Simulation summary

an extra Ru atom in amorphous CaMgSi2O6, charge +4, mean over cells' lowest sites by r2SCAN meta-GGA (remark: a learned potential made the glass) -> Bader charge of Ru 1.85 e, total magnetization 2 Bohr magnetons
H/Ru(0001) (1 ML, fcc hollow), surface Ru atom (bonded to 4 H and 9 Ru, and to Al of the adsorbate; 0.2 Å above the adsorbate-free surface's top heavy atom; one of 2 alike) beside intact adsorbed AlH3(NMe3), coverage 0.99 per nm² by r2SCAN on r2SCAN+rVV10 geometries -> ground-state partial charge on Ru from Bader analysis 0.02 e, Bader charge on core-ionised Ru, counting the hole's positive charge -0.25 e
amorphous Ta<sub>3</sub>N<sub>5</sub> with one added Ru atom, charge 0, mean over cells by r2SCAN meta-GGA (remark: a learned potential made the glass) -> Ru Bader charge, transition-state configuration of migration 0.35 e, total magnetic moment at the transition state of migration 0.0 Bohr magnetons, shortest interatomic distance to Ru at the migration transition state 1.98 Å, host strain energy at the saddle point of the hop 2.06 eV
NiSi<sub>2</sub> (nickel disilicide) in Fm-3m, no. 225, vacancy-mediated migration of ruthenium, on Ni's site, paired with a vacancy of Ni by r2SCAN meta-GGA -> QTAIM (Bader) net atomic charge of Ru at the saddle point -0.75 e, local magnetic moment on Ru in the transition state 0 Bohr magnetons, saddle-point relaxation volume 2.2 Å³, shortest Ru–Si separation in the transition-state geometry 2.36 Å, shortest Ru–Ni separation in the transition-state geometry 2.73 Å
Mo<sub>3</sub>Al in Pm-3n, no. 223, ruthenium at the aluminum position by r2SCAN meta-GGA -> Bader charge on Ru -0.90 e, Ru magnetic moment 0 Bohr magnetons, trace of the relaxation volume tensor 1.2 Å³, shortest ruthenium-molybdenum distance 2.76 Å